According to PBE+D3(BJ), wurtzite ZnO in P63mc has a relative energy vs. the sphalerite-type polymorph of -14.47 meV atom⁻¹.

According to revPBE, gallium phosphide in R3̄m has a relative energy vs. the sphalerite-type polymorph of 133.5 meV atom⁻¹.

According to PET-MAD-S 1.6 (machine-learned potential), AlSb in I-4m2 has a relative energy vs. the sphalerite-type polymorph of 374.9 meV atom⁻¹.

According to DFT-r2SCAN, boron phosphide in P6₃/mmc (remark: doubtful: it includes the strain energy of another functional's geometry) has a relative energy vs. the sphalerite-type polymorph of 1337 meV atom⁻¹.

At the MEAM (force field) level, AlN in Fm-3m shows a relative energy vs. the sphalerite-type polymorph of 36.25 meV atom⁻¹.

According to WC, SiC in P63/mmc (remark: doubtful: it includes the strain energy of another functional's geometry) has a relative energy vs. the sphalerite-type polymorph of 739.9 meV atom⁻¹.